DFT results

| crystal | space group | system | theory | remark | result |
|---|---|---|---|---|---|
| hydroxylated m-HfO2(001) with 7.6 bridging OH/nm² | - | band of the O-H stretch of OH bonded to two Hf (4 modes per cell) at the reacting site before the step O-H* + HfCl4 → O-HfCl3* + HCl, slab model with a cell area of 1.1 nm² | DFT-PBEsol | not checked against measurements | infrared intensity (per cell, field normal to the surface) 42 km/mol |
| gas-phase dissociative electron attachment e⁻ + Hf(NMe2)3(NEtMe) → Hf(NMe2)2(NEtMe)⁻ + NMe2 | - | - | ωB97M-V//ωB97X-D3(BJ) | not checked against measurements | thermochemical threshold energy at 0 K 4.07 eV |
| V_O defect in amorphous InGaZnO4 with a low density of 5.24 g/cm³ | - | structure 5, 168 atoms per cell | DFT-r2SCAN | a learned potential made the glass; not checked against measurements | mean energy over all O sites, relative to the most stable form found (charge +2, each only locally relaxed) 1.96 eV; standard deviation of the energy over all O sites (charge +2, each only locally relaxed) 0.77 eV |
| Al(CH3)3* + CuCl* -> Al(CH3)3Cl* + Cu* on Al-terminated θ-CuAl2 (001) | - | - | harmonic transition-state theory on r2SCAN+rVV10//rev-vdW-DF2 | the same calculation in rev-vdW-DF2 missed its lab check on barriers; the surface itself rearranges | log10 of the backward rate constant in s⁻¹ (300 °C, per site at unit coverages) 9.7 |
| gaseous Se(iPr)2⁻ | - | doublet, in loosely held pieces, anion of: diisopropylselenium | ωB97X-D3(BJ) | the ion is at best metastable | Hirshfeld charge on the Se atom -0.57 e; Hirshfeld spin population on the Se atom 0.02 |
| surface reaction NH2_ads + O_ads → NH_ads + OH_ads on Al-terminated RuAl(100) | - | - | harmonic transition-state theory on rev-vdW-DF2 | this method missed its lab check on barriers; a lower minimum lies just before the saddle | log10 of the forward rate constant in s⁻¹ (200 °C, per site at unit coverages) 6.8; log10 of the forward rate constant in s⁻¹ (300 °C, per site at unit coverages) 7.9; log10 of the forward rate constant in s⁻¹ (400 °C, per site at unit coverages) 8.7 |
| Cl-covered Si(100)-p(2×1) with all dimers doubly occupied (one Cl per dimer Si) | - | O atom (in C4H10AlO; bonded to C and Al) of reacted AlMe2(OiPr) (split into C4H10AlClO (with Cl from the slab, with no bond to the surface) and CH3 (on Si)), adsorbed at an areal density of 0.85/nm² | r2SCAN ΔSCF on r2SCAN+rVV10 geometries | not checked against measurements; other products may be lower | core-level O 1s binding-energy shift (relative to O bonded to C and Al in gaseous AlMe2(OiPr)) -0.56 eV; initial-state part of the O 1s shift (relative to O bonded to C and Al in gaseous AlMe2(OiPr)) 0.53 eV; final-state (screening) part of the O 1s shift (relative to O bonded to C and Al in gaseous AlMe2(OiPr)) -1.09 eV |
| Ru (0001), bare | - | reaction HfCp(NMe2)3 → C11H22HfN3* + H* (by C-H scission; HfCp(NMe2)3 = (cyclopentadienyl)tris(dimethylamido)hafnium) at a full inhibitor layer of ethanethiol (bound by EtSH → C2H5S* + ½ H2; 6.3 per nm²), 1.57 nm² supercell, gas pressure 10 Pa | transition-state theory on rev-vdW-DF2//r2SCAN+rVV10 | not checked against measurements; a product has no bond to the surface, and might desorb; an unconfirmed saddle; with estimated vibrations | log10 of the reverse rate constant in s⁻¹ (250 °C) -1.6 |
| a-InGaZnO (In:Ga:Zn = 2:1:2) | - | O atom (bonded to 2 In, 1 Ga and 1 Zn; 3.00 Å from the defect) at interstitial H (charge -1; as a hydroxyl; nearest metals Ga at 2.3 Å, In at 2.4 Å, Zn at 2.7 Å, In at 2.7 Å and Zn at 2.8 Å) | HSE06 on r2SCAN geometries | such values missed their lab check; a learned potential made the glass; it may ionize in a larger cell; metals trap two of the electrons, and in HSE06 such forms are almost never as stable as charge +1 | quadrupole coupling C_Q of ¹⁷O -1.95 MHz |
| C doping on the O site in an amorphous HfO2 capacitor stack with Ru(0001) electrodes on both sides | - | d = 1.3 Å from the electrode's outermost plane, interface 1, 3 Hf + 1 Ru coordination, 10.5×10¹³ cm^-2 | DFT-HSE06 | one site in one model; the defect moves or rebonds away from this site; includes another atom's leaving its site; includes a wider rearrangement of the stack; its own relaxation would lower it; run without spin; not checked against measurements | formation energy at the electrode's Fermi level (against graphite and O2 molecules) 3.35 eV |
| (CH3)3CNH/Mo(111) | - | - | r2SCAN+rVV10//rev-vdW-DF2 | the same calculation in rev-vdW-DF2 missed its lab check | formation energy (against CH4(g), NH3(g) and H2(g)) 1.11 eV |
| GaN(0001) with every outermost Ga singly capped (OH:H2O = 3:1), following OH → Cl ligand exchange at 2.9 nm⁻² | - | in-plane supercell area: 1.05 nm2 | r2SCAN+rVV10 | the polar slab has an unscreened field; the starting surface has a lower form | highest occupied level of the slab's upper half (relative to vacuum) -6.95 eV; lowest unoccupied level of the slab's upper half (relative to vacuum) -3.45 eV |
| O vacancy with added H and OH near the interface of amorphous SiO2 on amorphous InGaZnO4 (model 2) | - | 1.7 Å from interface 1 on the amorphous SiO2 side | HISS | one site in one model; includes a wider rearrangement of the stack; a lower structure may be missing; not checked against measurements | binding energy (positive if bound) relative to a free H atom and a free OH radical (Fermi level at the VBM of amorphous InGaZnO4) 2.57 eV; binding energy (positive if bound) relative to a free H atom and a free OH radical (Fermi level at mid-gap of amorphous InGaZnO4) 6.12 eV |
| B2 Zr1 | P6/mmm | Co interstitial migration | DFT-r2SCAN | - | Bader charge of Co (at the transition state) -0.44 e; magnetic moment of Co (at the transition state) 0.0 μB; relaxation volume (at the transition state) 16.3 Å³; shortest Co-B distance (at the transition state) 1.96 Å; shortest Co-Zr distance (at the transition state) 1.99 Å |
| Ce-doped monoclinic HfO2 (P21/c) with 6.25% of cation sites substituted | - | epitaxially strained to the (001) plane of the polar phase at 0% biaxial strain, in its own lowest-energy orientation, single Hf30Ce2O64 SQS | DFT (LDA) | not checked against measurements | mean static permittivity (at fixed strain) 18.3; static permittivity normal to the film (at fixed strain, with its long axis along the film's normal and its twofold axis in the film's plane) 15.4; mean optical permittivity 5.17; lowest principal static permittivity (at fixed strain) 15.1; middle principal static permittivity (at fixed strain) 19.3; highest principal static permittivity (at fixed strain) 20.5 |
| gas-phase negative ion formation via e⁻ + IrI(CO) → Ir(CO)⁻ + I | - | - | B2GP-PLYP-D3(BJ)//ωB97X-D3(BJ) | not checked against measurements; a ground state's spin is unsure | thermochemical threshold energy at 0 K 0.74 eV |